Simulation summary

At the AM05 level, Y6InBiO2 (yttrium indium bismuth oxide) in Fm-3m shows an electronic density of states near the Fermi level (within about 0.4 eV) of 0.825 states/eV per atom and a formation energy referenced to the Pm-3m phases of Y3InO and Y3BiO of 2.828 meV per atom.
According to DFT-r2SCAN, Zr2TiN (zirconium titanium nitride) in Immm has an electronic density of states near the Fermi level (within about 0.2 eV) of 0.653 states/eV per atom, a ⟨v_F⟩ of 3.138 10⁵ m/s, a Drude plasma energy ħω_p averaged over directions of 3.520 eV and a direction-averaged resistivity scaling figure of merit (ρ_0λ) of 15.80 10⁻¹⁶ Ω m².